Calculated properties

r²SCAN on HSE06 geometries gives substitutional Mn on the Ga site adjacent to interstitial H (Mn_Ga–Hᵢ) in wurtzite GaN (charge +1, spin 2, about Cs symmetry, nucleus: Ga with 4 N at 1.93 to 1.95 Å, 3.32 Å from the atom with the most spin, mean of 2 alike) (remark: the isotropic part lacks core polarization; in a test radical the isotropic part was over 25% off the all-electron value) a Fermi contact term for ⁶⁹Ga of 21.1 MHz and a b(⁶⁹Ga) (axial hf term, A∥ = a + 2b) of 1.32 MHz.
DD-PBE0 on HSE06 geometries predicts that substitutional Mg on the Ga site adjacent to substitutional Sn on the Ga site (Mg_Ga–Sn_Ga) in beta-Ga₂O₃ (charge +1, spin 1/2, on the Ga site with 6 O at a mean 2.00 Å and the Ga site with 6 O at a mean 2.00 Å, about C1 symmetry, nucleus: Ga with 4 O at 1.81 to 1.92 Å, 1.92 Å from the atom with the most spin) (remark: the isotropic part lacks core polarization) has a Fermi contact term for ⁶⁹Ga of -74.6 MHz and a b(⁶⁹Ga) (axial hf term, A∥ = a + 2b) of 2.11 MHz.